Computed values

compound; space group; system; theory; result; expt.
Ba5Rh14B10; Fmmm; (115) surface; the study of adsorption in HSE06 (starting from r²SCAN's structures); adsorption energy of CO by HSE06 -2.245 eV; -
Mg1 Te4 Y2; Fd-3m; -; HSE06; "calculated least direct gap 1.30 eV; calculated band gap with spin-orbit coupling 0.99 eV"; -
Zr2Co2Ga; Immm; -; r²SCAN; mean energy of a set of vacancies 2.02 eV; -
Au1 Pt4 Zn1; Cmmm; -; r²SCAN; volume 15 Å³ per atom; -
O4 Ru1 Ti1; Cmmm; (010) facet; r²SCAN; surface energy 0.9 J/m²; -
Os1 Sb1 Te1; P2_1/c; -; r²SCAN+rVV10; "density 10.85 g/cm³; energy above competing phases -13 meV/atom; cohesive energy 4.71 eV/atom"; density 10.96 g/cm³ (arsenopyrite type, 298 K, X-ray density)
Ba1 Li2 Pt3; P6/mmm; -; r²SCAN; "shear modulus 41 GPa; Young's modulus 107 GPa"; -
Sr16LaSc7W8O48; P-1; -; r²SCAN+U; "shear modulus 67 GPa; Young's modulus 177 GPa"; -
Hf1 Sc3 Si8; Pmm2; -; r²SCAN; bulk modulus 102 GPa; -
olivine-type sodium tetrachlorozincate; -; -; r²SCAN+rVV10; "shear modulus 9 GPa; Young's modulus 24 GPa"; -
Cu2 Se3 Si1; Cc; -; r²SCAN; "density 5.25 g/cm³; energy above competing phases 19 meV/atom; cohesive energy 3.69 eV/atom"; density 5.237 g/cm³ (β, monoclinic, X-ray density)
HfSe2Br2; C2/m; -; r²SCAN+rVV10; volume 27 Å³ per atom; -
C2 Cl5 Gd4; Immm; -; r²SCAN; volume 22 Å³ per atom; -
Hf1 N6 Ta3; P2_1/m; (30-1) facet; r²SCAN; adsorption energy of whole H2O in r2SCAN -1.02 eV; -
Ba1 Cu2 Zn3; Cmcm; -; r²SCAN+rVV10; volume 18 Å³ per atom; -
yttrium hexaboride; Pm-3m; -; r²SCAN+rVV10; formation energy -0.5 eV per atom; -